Calculated properties

Ir(111) surface at 1/4 monolayer chlorine coverage | r2SCAN+rVV10 (remark: the slab's magnetism may be an artefact; the added element's arrangement is assumed) | E$_{vac}$ − E$_F$ 5.05 eV
Al1 Pd1(201) slab (P2$_1$3, cubic), outer planes as cut: Pd/Pd/Pd/Al at depths of 0.0/0.4/0.6/0.8 Å | r2SCAN+rVV10//rev-vdW-DF2 (remark: not checked against measurements) | E$_{vac}$ − E$_F$ 4.30 eV
Pt1 Si1(001) slab (Pnma, orthorhombic), outer planes as cut: Si/Pt/Pt/Si at depths of 0.0/0.7/1.3/2.0 Å, axes: 5.7 × 3.6 × 6.0 Å | RPBE//rev-vdW-DF2 (remark: not checked against measurements) | E$_{vac}$ − E$_F$ 4.66 eV [experiment: Pt1 Si1 (Pnma): work function = 5.4 eV (approximate mid-value of reported values)]
Ru (P63/mmc), (11-26) surface, unreconstructed, vicinal to (0001) | DFT-PBEsol (remark: not checked against measurements) | E$_{vac}$ − E$_F$ 4.50 eV [experiment: Ru (hcp, P63/mmc): work function = 4.71 eV (298 K)]